Simulation summary

| compound | space group | system | method | remark | result |
|---|---|---|---|---|---|
| SrAg2S2 | I4/mmm | - | DFT-r2SCAN | - | formation energy -1.0 eV/atom |
| Co2Pt2Fe | Imm2, orthorhombic | - | EAM (force field) | - | volume 13 Å³/atom |
| Nb2MnFeIr2Al2 | P-4m2, tetragonal | - | DFT-PBEsol | - | elastic constant C44 115.2 GPa; Poisson's ratio (Hill average) 0.317; longitudinal speed of sound in a polycrystal 5.787 km/s; transverse speed of sound in a polycrystal 2.997 km/s; elastic Debye temperature 415.3 K |
| Zn2InSn2 | I4/mmm | - | DFT (LDA) | - | formation energy 0.1 eV/atom |
| Cd2HgZn2Te5 | R3m, rhombohedral | R3m order with 40% unlike pairs | Stillinger-Weber (force field) | - | energy relative to the R3m order with 20% unlike pairs -0.113 meV/atom |
| NbMnGa | P6_3/mmc, hexagonal | - | DFT-PBEsol | doubtful | spin polarisation near the Fermi level -16.94 % |
| Ba2Al2O5 | P4/mmm, tetragonal | at 20 GPa | PET-MAD-S 1.6 (machine-learned potential) | - | volume 12 Å³/atom |
| LiNbRhAl | F-43m, cubic | - | RPA@r²SCAN | - | formation energy -0.6 eV/atom |
| Ba2LaNbO6 | C2/m, monoclinic | +3% uniaxial strain along [010] | DFT-PBEsol | - | energy relative to the unstrained cell 5.644 meV/atom; uniaxial stress, positive in tension 3.946 GPa |
| MnPt3Ni4 | P4/mmm, tetragonal | - | DFT-r2SCAN | not the ground state | density of states within about 0.2 eV of the Fermi level 0.789 states/eV per atom; spin polarisation near the Fermi level -56.79 %; largest spin moment on one atom 3.784 μB |
| Pb3SnS4 | Pm-3m, cubic | - | DFT-r2SCAN | - | shear modulus (Hill average) 32.48 GPa; Young's modulus (Hill average) 82.19 GPa; elastic constant C11 140.8 GPa; elastic constant C12 17.10 GPa; elastic constant C44 20.46 GPa; Poisson's ratio (Hill average) 0.265 |
| Mn2GeCl6 | P-31m, trigonal | - | DFT (LDA) | - | volume 22 Å³/atom |